gallium nitride, Al–N defect pair (Al(Ga)–N(i)), charge +1, spin 1, about Cs symmetry, nucleus: Ga with 4 N at 1.90 to 1.98 Å, 2.68 Å from the atom with the most spin
functional: DD-PBE0 on HSE06 geometries
remark: the isotropic part lacks core polarization
gallium-69 contact hyperfine constant: 46.9 MHz
axial hyperfine coupling constant b of ⁶⁹Ga (with A∥ = a + 2b): 11.4 MHz